Computed values

compound & symmetry & case & functional & remark & result \\
\hline
orthorhombic MgVO3 & Cmcm, #63 & - & WC & - & magnetic moment 0.20 μB per atom \\
tetragonal Al2AsSb & P4/mmm, #123 & at the lattice parameters of Al2PSb & PET-MAD-S 1.6 (machine-learned potential) & - & shear modulus (Hill average) 39.22 GPa; Young's modulus (Hill average) 102.7 GPa; elastic constant C11 141.0 GPa; elastic constant C12 86.21 GPa; elastic constant C13 41.72 GPa; elastic constant C33 183.9 GPa \\
W2MoN3 & P-6m2 & - & PET-MAD-S 1.6 (machine-learned potential) & - & elastic constant C44 80.48 GPa \\
orthorhombic YNbCoAu & Amm2, #38 & at 12 gigapascals & PBEsol & doubtful: the average over energy may be far from the value at the Fermi level itself, and can even change the other way & density of states within about 0.2 eV of the Fermi level 0.542 states/eV per atom \\
monoclinic HfTi3Si2Ge2 & Pm, #6 & under biaxial strain of -1.5% in the (001) plane & PET-OMAD-S (machine-learned potential) & - & energy relative to the unstrained cell 5.237 meV/atom; mean in-plane stress, positive in tension -3.613 GPa \\
cubic MgY4P4O & P-43m, #215 & - & PBEsol & - & volume 20.9 Å³ per atom \\
cubic Ba2ZrPbO6 & Fm-3m, #225 & - & r2SCAN+rVV10 & doubtful & hole mass (harmonic mean over directions) 1.268 m_e \\
orthorhombic BaZnOS & Cmcm, #63 & uniaxially strained by -2% along [100] & r2SCAN+D3(BJ)-ATM & - & energy relative to the unstrained cell 2.639 meV/atom; uniaxial stress, positive in tension -2.197 GPa \\